DFT results

Calculations on GaZn2Pt5 (space group Pbam, orthorhombic) with r²SCAN yield a Bader partial charge averaged over Pt sites of -0.48 e, a Bader partial charge averaged over Zn sites of 0.76 e and a Bader partial charge averaged over Ga sites of 0.89 e.
Calculations on Ir2MgY2 (space group C2/c, monoclinic) with r²SCAN yield a shortest Ir–Ir distance of 2.55 Å, a minimum magnesium–iridium bond distance d_min of 2.68 Å and a minimum yttrium–iridium bond distance d_min of 2.90 Å.
With r²SCAN+rVV10, we obtain for C14H15FO3S (space group P-1, triclinic) a conduction-band density-of-states effective mass of 12 m0, an effective density of states in the conduction band at 300 K of 1e+21 cm^-3, a splitting between the lowest and second-lowest conduction bands of 0.06 eV, a mh* of 12 m0, a hole density-of-states effective mass of 10 m0 and a hole effective density of states (Nv) at 300 K of 8.2e+20 cm^-3.
Calculations on NbAlCa2O6 (space group I4/m, tetragonal) with r²SCAN yield a minimum aluminum–oxygen bond distance d_min of 1.89 Å, a minimum niobium–oxygen bond distance d_min of 1.97 Å and a minimum calcium–oxygen bond distance d_min of 2.44 Å.
Calculations on C10H12N2O3 (space group P21, monoclinic) with r²SCAN+rVV10 yield an E_form of -0.34 eV atom⁻¹.
With r²SCAN, we obtain for Sc6Ir5Sn (space group Immm) a wavelength of the dip in reflectivity of 450 nm and a reflectance at the dip minimum of 31 %.
Calculations on NiZrSnS3 (space group P21/m) with r²SCAN+rVV10 shifted to the HSE06 gap yield a refractive index in the long-wavelength limit of 3.59, an optical dielectric constant of 12.9, a refractive index at a wavelength of 589 nm of 4.44, a zero-frequency electronic birefringence Δn(0) of 0.536, a Δn(589 nm) of 1.539 and an absorption threshold for vertical transitions at α = 1 μm⁻¹ of 1.14 eV.
With r²SCAN, we obtain for ZnP4O11 (space group P-1, triclinic) a rate of change of the band gap with pressure of 10.5 meV/GPa, a computed ∂Eg/∂(ln V) of -0.37 eV, a computed logarithmic volume derivative of the minimum direct bandgap of -0.15 eV and a bulk modulus under hydrostatic loading of 35.6 GPa.